Computed values

crystal & space group & system & method & remark & result \\
\hline
chromium gallium carbide MAX phase & P6_3/mmc, #194 & Ta_Ga defect, 1 in every 8 substituted & r²SCAN & doubtful & mean density of states in a window of roughly ±0.4 eV centred on E_F 0.615 states/eV per atom; spin polarization around the Fermi energy 27.57 %; M_tot per cell 13.46 μB; maximum site-projected spin moment 2.142 μB \\
B11 TiAg & - & - & r2SCAN+rVV10 & - & mean density of states in a window of roughly ±0.4 eV centred on E_F 0.510 states/eV per atom \\
LiCoC4O4 & P-43m, #215 & B_C defect, doped with 25% boron & PBEsol & - & M_tot per cell 0.969 μB; maximum site-projected spin moment 0.399 μB \\
YAgAl4Ge2 & R-3m, #166 & (11-20) surface plane, film thickness 6.3 Å & r²SCAN & - & work function Φ 4.02 eV \\
Sr2Ni2As2N & C2/m, #12 & Sn_As defect, 1 in every 8 substituted & HSE06 & - & substitutional energy 0.70 eV \\
CrPSe4 & P-1, #2 & - & HSE06+SOC & - & computed widest band gap in the vicinity of the Fermi level 1.371 eV; computed occupied-unoccupied gap 1.371 eV; maximum site-projected spin moment 3.191 μB; maximum magnitude of the site-projected orbital moment 0.018 μB \\
Ba4As & Pm-3m, #221 & - & HISS & - & mean density of states in a window of roughly ±0.4 eV centred on E_F 0.860 states/eV per atom; Voigt–Reuss–Hill shear modulus 10.57 GPa; polycrystalline Young's modulus (Hill) 26.33 GPa; elastic stiffness c11 37.37 GPa; elastic stiffness c12 7.18 GPa; elastic stiffness c44 8.30 GPa \\
SrLaAgIn & - & (110)-oriented film, thickness ≈ 8 Å & HISS+SOC & - & mean density of states in a window of roughly ±0.2 eV centred on E_F 0.622 states/eV per atom \\